Within r²SCAN ΔSCF on r²SCAN+rVV10 geometries, a Si atom (bonded to 2 H and I, and to Si of the surface) of intact adsorbed SiH2I2 on bare, unpassivated NiSi(010) (space group No. 62, Pnma setting, b shortest) (adsorbed at a surface density of 0.89 × 10¹⁴ per cm²) (remark: its lab check passed, but had no case like this; the thin slab distorts; the surface is metastable, as it has a lower form; partly dissociated, with a bond stretched by over 18%; at best metastable, as a reacted form is lower) is found to have a Si 2p3/2 core-electron binding energy (CEBE) from E<sub>F</sub> on a scale anchored to one measured line of 100.43 eV, a binding energy offset of the silicon 2p3/2 photoemission peak from the substrate's own peak of 0.86 eV, an initial-state Si 2p3/2 chemical shift referenced to the substrate signal of 0.32 eV and a final-state component of the Si 2p3/2 CLS (referenced to the substrate line) of 0.54 eV.